Computed values

SnAs₂O₆ (space group P-31m) / HSE / minimum direct CB1–CB2 splitting near the CBM (HSE06, up to 5 eV): 2.15 eV
Zr₂Si(211) surface (space group I4/mcm) / r²SCAN / surface energy γ: 2.07 J/m²
BaSnTeSe (space group P4/nmm) / optB86b-vdW / ΔHf: -1.18 eV/atom
TaS (space group R-3m) / r2SCAN+rVV10 / area-normalized exfoliation energy: 26.1 meV/Å² / exfoliation energy E_exf (dispersion term omitted): 4.8 meV/Å²
WMoO₆(010) surface (space group P2₁/c) / r2SCAN+rVV10 / VBM depth below vacuum (semi-local functional): 8.86 eV / electron affinity at the semilocal level: 7.05 eV
NaBiS₂ (space group Fd-3m), neutral Bi monovacancy, under bismuth-rich conditions / r2SCAN+rVV10 / E_form: 3.95 eV
Al2CTe (space group I-42d), (102) surface / r²SCAN / surface energy γ: 1.09 J/m²
RbK3Lu3HfO7N (space group Pmn21) / r2SCAN+rVV10 / ΔHf: -2.83 eV/atom
YCu₂InO₄ (space group P-3m1) / r²SCAN / magnetic moment per atom: 0.00 Bohr magnetons per atom
LaCu₄Al(110) surface (space group Cmmm) / r²SCAN / surface energy γ: 1.27 J/m²
LiHgBO3 (space group P3) / r²SCAN / calculated density: 6.49 g cm⁻³ / atomisation energy per atom: 4.58 eV/atom
Mn₂Si₄O₁₁ (space group P-1) / r2SCAN+U+rVV10 / B0: 66 GPa
KNb₈O₁₄ (space group C2/m) / r²SCAN / G-modulus: 104 GPa / Young modulus: 263 GPa
Al₂Te₃ (space group Cmc2₁) / HSE / calculated electronic band gap: 2.35 eV; vs experiment: Al2Te3 (phase not stated): band gap 2.5 eV
Bi₄Ti₃O₁₂ (space group R-3) / r²SCAN / magnetic moment per atom: 0.00 Bohr magnetons per atom
Li5Mn3N3 (space group P-62m) / r²SCAN / G-modulus: 62 GPa / Young modulus: 145 GPa
Tb₄Ga₁₃ (space group Im-3m) / r²SCAN / calculated density: 7.85 g cm⁻³ / energy above the convex hull of competing phases: 47 meV atom⁻¹ / total DOS at the Fermi energy: 0.49 per eV per atom
AgV2O6 (space group P-1) / r2SCANh / maximum local moment m_max: 0.47 μ_B / μ_0M_s: 0.00 T / energy gain of the FM state over the most stable alternative spin configuration: -26 meV per magnetic atom
Ba26LaO27 (space group Fm-3m), (100) surface, slab: large / r²SCAN / ΔE_H* (r2SCAN): -0.29 eV / ΔE_ads(CH₃) at the r²SCAN level: 0.41 eV / ΔE(H*) − ΔE(CH₃*) computed with r2SCAN: -0.70 eV
Sr₆Bi₂Te₃ (space group C2/m) / r2SCAN+rVV10 / G-modulus: 15 GPa / Young modulus: 37 GPa
Hf4TaN4 (space group I4/m) / r²SCAN / ΔHf: -1.63 eV/atom
Mn₄Ni₉Hg₆ (space group P4/m) / r²SCAN / average volume per atom: 14.6 A^3/atom
LiRhSn (space group Cmcm) / GGA-PBEsol / ΔHf: -0.47 eV/atom
SrBe₄O₅ (space group P321) / r²SCAN / calculated density: 3.49 g cm⁻³ / energy above the convex hull of competing phases: 33 meV atom⁻¹ / atomisation energy per atom: 6.07 eV/atom